First-principles data

We ran DFT (PBEsol) on Zn₂CdMgO₄ [P3m1] (biaxially strained by -2.25% in the (0001) plane) and found that its out-of-plane strain ε⊥ for the (0001) orientation is 2.168 %. When SiO₂ (silicon(IV) oxide) [C2/c] (uniaxial [010] strain of -1.5%) is calculated with DFT (PBEsol), the distance from oxygen to the furthest atom in its first coordination sphere is 1.623 Å and the ⟨ε⊥⟩ is -0.470 %. When a sheet of Sb2STe2 is calculated with DFT (PBEsol) (remark: doubtful), the electron affinity χ is 4.9 eV. When Mo₂Nb [I4/mmm] is calculated with optB88-vdW, the Debye temperature from elastic constants is 414.5 K. We ran DFT (PBE) on MoWSe₃Te [P3m1] ((0001) in-plane biaxial strain of +2%, no out-of-plane cell relaxation) (remark: doubtful: the gap is so narrow that the bands may be crossed or inverted) and found that its computed band gap is 0.0 eV. When GeBiSb3Te7 [P3m1] (+0.5% biaxial strain in the (0001) plane) is calculated with PBE0@PBE (remark: doubtful: the step to a band edge, which was taken from another method's bands, may not hold here), the computed band gap is 0.8 eV. When NiTi₃Si₄ [Pm] (under 2.5 GPa) is calculated with DFT (PBEsol), the lattice constant a is 4.930 Å, the b is 3.887 Å, the cell length c is 5.797 Å, the ρ is 4.841 g/cc, the nearest-neighbor distance averaged over all atoms is 2.422 Å and the shortest Si–neighbor distance in the first coordination shell is 2.274 Å. When a two-dimensional crystal of MoSSe (biaxial strain ε∥ = +0.5%) is calculated with DFT (PBE), the lowest ω_opt(Γ) (< 0 if imaginary) is 199.2 cm^-1. We ran DFT (PBE) on Ti₂WHfO₈ [P4̄m2] (biaxially strained by +3% in the (110) plane) and found that its total magnetic moment per atom is 0.1 Bohr magnetons per atom. When Ni8GeSi7 [Pm] is calculated with PET-OMat-S (machine-learned potential), the lowest ω_opt(Γ) (< 0 if imaginary) is 99.02 cm^-1. We ran DFT (PBEsol) on ordered PbSe₀.₆Te₀.₄ [C2/m] (biaxially strained by -1.6% in the (0001) plane) (remark: doubtful: the gap is so narrow that the bands may be crossed or inverted) and found that its computed minimum direct energy gap is 0.314 eV. We ran DFT (r2SCAN) on CuH (cuprous hydride) [P6₃mc] (biaxially strained by -1% in the (101̄0) plane) and found that its computed band gap is 0.9 eV.